Calculated properties

Task: estimate the r²SCAN with HSE06's shift result for amorphous Te-Si-Ge (21 at.% Si and 17 at.% Ge, balance Te) (remark: a learned potential made the glass).
Answer: refractive index at 1550 nm 3.737

Q: What does r²SCAN with HSE06's shift give for amorphous Sb-Te-Se-Ge (31 at.% Te, 30 at.% Se and 8 at.% Ge, balance Sb) (remark: a learned potential made the glass)?
A: The refractive index at 1550 nm is 3.928.

Task: estimate the r²SCAN with HSE06's shift result for amorphous As36Ga6Te58 (remark: a learned potential made the glass).
Answer: refractive index at 1550 nm 4.310

Task: estimate the r²SCAN with HSE06's shift result for amorphous Te-As-Sb (35 at.% As and 6 at.% Sb, balance Te) (remark: a learned potential made the glass).
Answer: refractive index at 1550 nm 4.819

Task: estimate the r²SCAN with HSE06's shift result for amorphous Ge36Sn5Te59 (remark: a learned potential made the glass).
Answer: refractive index at 1550 nm 4.885

Q: What does r²SCAN with HSE06's shift give for amorphous Se-As (28 at.% As, balance Se) (remark: a learned potential made the glass)?
A: The refractive index at 1550 nm is 2.763.

Task: estimate the r²SCAN with HSE06's shift result for amorphous Te-Ge-Sb (32 at.% Ge and 15 at.% Sb, balance Te) (remark: a learned potential made the glass).
Answer: refractive index at 1550 nm 4.809

Q: What does r²SCAN with HSE06's shift give for amorphous Te-Ge-Se-Sb (7 at.% Ge, 7 at.% Se and 6 at.% Sb, balance Te) (remark: a learned potential made the glass)?
A: The refractive index at 1550 nm is 4.628.

Task: estimate the r²SCAN with HSE06's shift result for amorphous S-Sb-Ge (24 at.% Sb and 8 at.% Ge, balance S) (remark: a learned potential made the glass).
Answer: refractive index at 1550 nm 2.508

Task: estimate the r²SCAN with HSE06's shift result for amorphous Se-As (15 at.% As, balance Se) (remark: a learned potential made the glass).
Answer: refractive index at 1550 nm 2.725

Task: estimate the r²SCAN with HSE06's shift result for amorphous Te-Ag-P-Se (13 at.% Ag, 9 at.% P and 5 at.% Se, balance Te) (remark: a learned potential made the glass).
Answer: refractive index at 1550 nm 4.978

Task: estimate the r²SCAN with HSE06's shift result for amorphous Te-Sb-Ge (29 at.% Sb and 9 at.% Ge, balance Te) (remark: a learned potential made the glass).
Answer: refractive index at 1550 nm 4.887

Q: What does r²SCAN with HSE06's shift give for amorphous S-Sb-Ge (38 at.% Sb and 23 at.% Ge, balance S) (remark: a learned potential made the glass)?
A: The refractive index at 1550 nm is 4.128.

Task: estimate the r²SCAN with HSE06's shift result for amorphous Si27Ge13Te60 (remark: a learned potential made the glass).
Answer: refractive index at 1550 nm 3.214

Q: What does r²SCAN with HSE06's shift give for amorphous Se-P (5 at.% P, balance Se) (remark: a learned potential made the glass)?
A: The refractive index at 1550 nm is 2.663.

Task: estimate the r²SCAN with HSE06's shift result for amorphous SbS (remark: a learned potential made the glass).
Answer: refractive index at 1550 nm 3.255